- reduced-density amorphous InGaZnO4 (ρ = 5.24 g cm⁻³), O atom (bonded to 1 In, 1 Ga and 1 Zn; 2.76 Å from the defect) at an O vacancy holding one H (charge +1; as H on metal; the missing O was bonded to 1 In, 1 Ga and 1 Zn; nearest metals Ga at 1.6 Å, Zn at 2.1 Å, In at 2.5 Å, Zn at 3.0 Å and In at 3.6 Å): DFT-r2SCAN (remark: not checked against measurements; a learned potential made the glass; without the cell's charged background, about 0.2 eV higher per unit of positive charge; with the core hole its sign may differ) initial-state chemical shift of the O 1s binding energy from its mean in the defect-free film -0.05 eV, O 1s binding energy shift in the initial-state approximation, relative to the same atom without the defect 0.12 eV